Simulation summary

## H-terminated diamond(111) (one H per surface C atom), band of the bend of CH bonded to three C (mixed with the motion of the slab's own bonds; 10 modes per cell) at the reacting site before the step C-H* + Hf(NMe2)4 → C-Hf(NMe2)3* + HNMe2, 0.9 nm² cell
rev-vdW-DF2 results
remark: not checked against measurements
infrared intensity I⊥ (per cell, field perpendicular to the surface plane): 0.0 km/mol

## tetragonal P42/nmc HfO2 with C occupying 1.56% of anion sites and compensating V_O on 1.56% of O sites, stress-free, Hf32CO62 cell
LDA results
remark: not checked against measurements; the tetragonal cell is distorted, and is tetragonal only on average
pseudocubic lattice parameter, shortest axis: 5.019 Å
intermediate pseudocubic lattice parameter: 5.047 Å
largest pseudocubic lattice parameter: 5.096 Å

## missing N atom near the interface of a Si2N2O film on Si(001), 0.2 Å into the Si from interface 1
TASK results
remark: one site in one model; shallow levels aren't counted; the defect moves or rebonds away from this site
ground-state charge state in the p-type limit (EF at the Si VBM): 1 e
q(EF = EC), Si: -1 e

## amorphous indium zinc oxide with an atomic In:Zn ratio of 1:5, O atom (neighbours Zn at 2.03 Å (which has 4 O), In at 2.15 Å (5 O), In at 2.21 Å (5 O), In at 2.28 Å (6 O); 2.7 Å from the defect) at an O vacancy (charge 0; the missing O was bonded to 1 In and 3 Zn; nearest metals Zn at 1.7 Å, Zn at 1.8 Å, Zn at 2.1 Å, In at 2.2 Å and Zn at 2.9 Å)
r2SCAN with a full core hole results
remark: such values missed their lab check; a learned potential made the glass; it may ionize in a larger cell
defect-induced shift of the same atom's O K-edge onset: -0.18 eV
O K-edge XAS centroid shift vs. the same atom in the defect-free structure: 0.03 eV